Calculated properties

Calculations on atomic N on MeCp-precovered (1.9 nm⁻²) Rh(111) (lateral cell area: 1.57 nm²) with rev-vdW-DF2 (remark: this method missed its lab check on clean surfaces) yield a formation energy (against NH3(g) and H2(g)) of 0.35 eV. Calculations on cyclo[CCH2CH2CHCHCH2CH2CH] adsorbed on the mixed Al/Cu termination of θ-CuAl2(101) with optB88-vdW//rev-vdW-DF2 (remark: the same calculation in rev-vdW-DF2 missed its lab check) yield a formation energy (against CH4(g) and H2(g)) of 7.54 eV. With optB88-vdW//rev-vdW-DF2, we obtain for N(CH3)2-precovered (3.7 nm⁻²), Si-terminated Mo3Si(110) with adsorbed SiH2Cl (lateral cell area: 1.35 nm²) (remark: the same calculation in rev-vdW-DF2 missed its lab check on clean surfaces; the layer rearranges into a higher form than its reference, and a lower one may exist; the search may have missed a lower arrangement of the layer) a formation energy (against SiH4(g), HCl(g) and H2(g)) of -1.74 eV and a change in adsorption energy from the clean surface (positive if weaker) of 0.19 eV. With HISS, we obtain for interstitial O in amorphous In-Ga-Zn oxide (In:Ga:Zn = 2:1:2) (at a site where it rests at charge 0 as a peroxide ion, with O bonded to Zn at 2.00 Å, In at 2.14 Å, and O bonded to Zn at 1.93 Å, In at 2.27 Å, Fermi level at the conduction band minimum, against ½O2) (remark: a learned potential made the glass; not checked against measurements, and a related check on crystals missed; one site in one model; includes a lasting rearrangement of the glass) a formation energy (charge -2) of -0.99 eV. Calculations on an As vacancy near the heterointerface of In0.5Al0.5As grown pseudomorphically on In0.5Ga0.5As(001) (3.7 Å into the In0.5Ga0.5As from interface 1, at a site bonded to 2 Ga + 2 In, Fermi level at the VBM of In0.5Ga0.5As, against grey As) with HSE06 (remark: one site in one model; not checked against measurements) yield a formation energy (charge +3) of 2.68 eV, a formation energy (charge +2) of 2.68 eV, a formation energy (charge +1) of 2.10 eV, a formation energy (charge 0) of 2.88 eV and a formation energy (charge -2) of 4.76 eV. With HISS, we obtain for a silicon vacancy close to the Si(001)/HfSiO4 interface (interface 1, upper Si (001) face/HfSiO4, 1.8 Å on the Si side, 4 Si coordination at the site, EF = EV of Si, vs. Si) (remark: one site in one model; the defect moves or rebonds away from this site; not converged with the cell's size; not checked against measurements) a formation energy (charge -2) of 5.61 eV. With optB88-vdW//rev-vdW-DF2, we obtain for Mo(N(CH3)2)3 on Mo(321) with 7.2 C atoms per nm² preadsorbed (lateral cell area: 1.67 nm²) (remark: the same calculation in rev-vdW-DF2 missed its lab check on clean surfaces; the surface itself rearranges) a formation energy (against Mo(s), CH4(g), NH3(g) and H2(g)) of 1.91 eV and a change in adsorption energy from the clean surface (positive if weaker) of -0.52 eV. With optB88-vdW//rev-vdW-DF2, we obtain for CH2C(CH)CH2 adsorbed on Hf/N-terminated HfN(100) (remark: the same calculation in rev-vdW-DF2 missed its lab check) a formation energy (against CH4(g) and H2(g)) of 3.28 eV.